DFT results

r2SCAN+rVV10 predicts that the band of the antisymmetric Mo-O stretch of O bonded to Mo (mixed with the bend of NH bonded to three Al; one mode per cell) at the reacting site after the step O-H* + MoO2Cl2 → O-MoO2Cl* + HCl on AlN(10-10), with one OH on each top Al and one H on each top N (0.9 nm² cell) (remark: not checked against measurements; the product may have lower forms) has an IR intensity per cell with the field normal to the surface of 95 km/mol.

DFT (PBEsol) predicts that the band of the bend of OH bonded to two Hf (the highest in wavenumber of 4 such; one mode per cell) at the reacting site before the step O-H* + O-MoO2Cl* → (O)2MoO2* + HCl (earlier: MoO2Cl2 binds at O-H and loses Cl as HCl) on hydroxylated (-111) surface of monoclinic HfO2 with 2.3 terminal OH/nm² and 2.3 bridging OH/nm² (1.3 nm² surface cell) (remark: not checked against measurements; other bonds also changed, which the equation doesn't show) has an IR intensity per cell with the field normal to the surface of 0.0 km/mol.

rev-vdW-DF2 predicts that the band of the skeletal bend at CH bonded to two C and Ru (the lower in wavenumber of 2 such; 3 modes per cell) at the reacting site after the step Ru(EtCp)2 → C14H17Ru* + H* (Ru(EtCp)2 dissociates at a C-H bond of an ethyl's CH3) on clean (111) surface of iridium (1.0 nm² surface cell) (remark: not checked against measurements; the product may have lower forms) has an IR intensity per cell with the field normal to the surface of 10 km/mol.

rev-vdW-DF2 gives the band of the torsion of OH bonded to Si (one mode per cell) at the reacting site after the step O-HfBr3* + H → O-HfBr2* + HBr (earlier: HfBr4 binds at O-H and loses Br as HBr) on α-cristobalite SiO2(101) with 4.9 single silanols per nm² (1.6 nm² cell) (remark: not checked against measurements; the product may have lower forms) an IR intensity per cell with the field normal to the surface of 0.9 km/mol.

DFT (PBEsol) gives the band of the Hf-O stretch of O bonded to two Al and Hf (mixed with the Al-O stretch of O bonded to two Al and Hf; one mode per cell) at the reacting site before the step O-H* + O-HfCl3* → (O)2HfCl2* + HCl (earlier: HfCl4 binds at O-H and loses Cl as HCl) on hydroxyl-terminated α-Al2O3(0001) (15.3 μ-OH/nm²) (1.4 nm² surface cell) (remark: not checked against measurements; rough, from few k-points) a sum of the two in-plane components of the infrared intensity per cell of 350 km/mol.

DFT (PBEsol) predicts that the band of the wag of NH2 bonded to Si (the higher in wavenumber of 2 such; one mode per cell) at the reacting site after the step N-H* + SiMe3(NMe2) → N-SiMe3* + HNMe2 on amorphous Si3N4 with 4.3 NH2 and 4.3 NH per nm² (1.2 nm² cell) (remark: not checked against measurements; one small patch, and a learned potential made the glass; the product may have lower forms) has an IR intensity per cell with the field normal to the surface of 11 km/mol.

r2SCAN+rVV10 predicts that the band of the Hf-O stretch of O bonded to Hf and Si (mixed with the motion of the slab's own bonds; Si-O stretch of O bonded to Hf and Si; one mode per cell) at the reacting site before the step O-H* + O-HfCl3* → (O)2HfCl2* + HCl (earlier: HfCl4 binds at O-H and loses Cl as HCl) on OH/H-terminated Si(100)-(2×1) (one of each per dimer, all OH on the same side of the dimer row) (1.2 nm² surface cell) (remark: not checked against measurements) has an IR intensity per cell with the field normal to the surface of 2.9 km/mol.

DFT (PBEsol) gives the band of the antisymmetric N-C stretch of CH3 bonded to N (mixed with the rock of CH3 bonded to N; the lower in wavenumber of 2 such; one mode per cell) at the reacting site after the step SiMe3(NMe2) → SiMe3* + NMe2* on clean (110) surface of tungsten (1.1 nm² surface cell) (remark: not checked against measurements; the product may have lower forms) an IR intensity per cell with the field normal to the surface of 0.0 km/mol.

DFT (PBEsol) predicts that the band of the bend of OH bonded to Ga (mixed with the bend of OH bonded to two Zn; one mode per cell) at the reacting site after the step O-H* + O-ZnEt* → (O)2Zn* + C2H6 (earlier: ZnEt2 binds at O-H and loses Et as C2H6) on a-InGaZnO4 terminated by OH at an areal density of 6.9 nm⁻² (1.2 nm² surface cell) (remark: not checked against measurements; one small patch, and a learned potential made the glass; the product may have lower forms) has an IR intensity per cell with the field normal to the surface of 5.8 km/mol.

r2SCAN+rVV10 predicts that the band of the rock of CH3 bonded to Ru and Si (mixed with the rock of CH3 bonded to Si; the 3rd highest in wavenumber of 3 such; 3 modes per cell) at the reacting site before the step Cl* + SiMe3* → SiMe3Cl (earlier: SiMe3Cl dissociates at its bond to Cl) on clean (0001) surface of ruthenium (1.0 nm² surface cell) (remark: not checked against measurements) has an IR intensity per cell with the field normal to the surface of 1.9 km/mol.

DFT (PBEsol) predicts that the band of the umbrella of CH3 bonded to two Rh (one mode per cell) at the reacting site after the step OMe* → O* + CH3* (earlier: OMe is adsorbed alone) on clean (111) surface of rhodium (1.0 nm² surface cell) (remark: not checked against measurements; the product may have lower forms) has an IR intensity per cell with the field normal to the surface of 6.3 km/mol.

rev-vdW-DF2 predicts that the band of the antisymmetric Si-C stretch of CH3 bonded to Si (mixed with the rock of CH3 bonded to Si; 2 modes per cell) at the reacting site after the step Ge-H* + SiMe3(NMe2) → Ge-SiMe3* + HNMe2 on Ge(100)-(2×1), with one H on each dimer atom (1.3 nm² cell) (remark: not checked against measurements; the product may have lower forms) has an IR intensity per cell with the field normal to the surface of 0.5 km/mol.

DFT (PBEsol) predicts that the band of the Si-O stretch of OH bonded to Si (mixed with the bend of OH bonded to Si; motion of the slab's own bonds; the lower in wavenumber of 2 such; 3 modes per cell) at the reacting site before the step O-H* + HfCl4 → O-HfCl3* + HCl on Si0.5Ge0.5(100), with OH on each dimer's Si and H on its Ge, on alternate sides of the row (1.2 nm² cell) (remark: not checked against measurements; one random arrangement of the alloy) has an IR intensity per cell with the field normal to the surface of 220 km/mol.

DFT (PBEsol) gives the band of the Si-O stretch of O bonded to Si and two Zr (mixed with the skeletal bend at Si bonded to three C and O; one mode per cell) at the reacting site after the step O-H* + SiMe3(NMe2) → O-SiMe3* + HNMe2 on hydroxylated monoclinic ZrO2(001), with 7.5 bridging OH per nm² (1.1 nm² cell) (remark: not checked against measurements; the product may have lower forms; rough, from few k-points) a sum of the two in-plane components of the infrared intensity per cell of 100 km/mol.